First-principles data

Q: What does r2SCAN give for La$_4$CoZn (space group F-43m)?
A: The plasma frequency is 1.37 eV, the rms Fermi velocity is 1.54 ×10⁵ m/s and the resistivity times mean free path is 43.5 ×10⁻¹⁶ Ω m².

Task: estimate the r2SCAN result for VMoIr$_2$ (space group P4/mmm).
Answer: plasma frequency 7.19 eV, rms Fermi velocity 5.89 ×10⁵ m/s, resistivity times mean free path 6.10 ×10⁻¹⁶ Ω m², lowest plasma frequency 6.89 eV, highest plasma frequency 7.34 eV and resistivity times mean free path along best axis 5.69 ×10⁻¹⁶ Ω m²

Task: estimate the r2SCAN result for BaCuIn$_6$ (space group P4/mmm).
Answer: plasma frequency 4.47 eV, rms Fermi velocity 8.73 ×10⁵ m/s, resistivity times mean free path 22.9 ×10⁻¹⁶ Ω m², lowest plasma frequency 3.54 eV, highest plasma frequency 4.87 eV and resistivity times mean free path along best axis 20.0 ×10⁻¹⁶ Ω m²

Q: What does r2SCAN give for YbCu$_2$ (space group P6$_3$/mmc)?
A: The plasma frequency is 2.51 eV, the rms Fermi velocity is 2.63 ×10⁵ m/s, the resistivity times mean free path is 23.8 ×10⁻¹⁶ Ω m², the lowest plasma frequency is 2.27 eV, the highest plasma frequency is 2.93 eV and the resistivity times mean free path along best axis is 18.6 ×10⁻¹⁶ Ω m².

Q: What does r2SCAN give for Ho$_2$RuB$_6$ (space group Pbam)?
A: The plasma frequency is 1.66 eV, the rms Fermi velocity is 3.60 ×10⁵ m/s, the resistivity times mean free path is 69.3 ×10⁻¹⁶ Ω m², the lowest plasma frequency is 1.21 eV, the highest plasma frequency is 1.87 eV and the resistivity times mean free path along best axis is 56.8 ×10⁻¹⁶ Ω m².

Q: What does r2SCAN give for DyPdGe (space group Imm2)?
A: The plasma frequency is 2.97 eV, the rms Fermi velocity is 4.13 ×10⁵ m/s, the resistivity times mean free path is 27.6 ×10⁻¹⁶ Ω m², the lowest plasma frequency is 2.04 eV, the highest plasma frequency is 3.87 eV and the resistivity times mean free path along best axis is 15.1 ×10⁻¹⁶ Ω m².

Task: estimate the r2SCAN result for YTi$_2$Ni$_9$ (space group P4/mmm).
Answer: plasma frequency 2.81 eV, rms Fermi velocity 2.76 ×10⁵ m/s, resistivity times mean free path 24.0 ×10⁻¹⁶ Ω m², lowest plasma frequency 2.54 eV, highest plasma frequency 2.93 eV and resistivity times mean free path along best axis 23.5 ×10⁻¹⁶ Ω m²

Q: What does r²SCAN+rVV10 give for La$_5$SbS$_4$ (space group Immm)?
A: The plasma frequency is 4.27 eV, the rms Fermi velocity is 6.07 ×10⁵ m/s, the resistivity times mean free path is 17.0 ×10⁻¹⁶ Ω m², the lowest plasma frequency is 3.46 eV, the highest plasma frequency is 4.87 eV and the resistivity times mean free path along best axis is 13.9 ×10⁻¹⁶ Ω m².